Computed values

Compound & Case & Theory & Remark & Total energy minus that of the bulk rutile (P42/mnm) phase [meV per cation] & Energy of the parent bulk crystal relative to bulk rutile (P42/mnm) [meV per cation] \\
\hline
self-standing TiO$_2$(100) film of 3 cationic layers derived from the bulk brookite structure & indexed on a 9.2 × 5.4 × 5.1 Å cell, bare & PBEsol on r2SCAN+rVV10 geometries & not checked against measurements; these methods wrongly put other TiO2 phases below rutile & 532.9 & -41.9 \\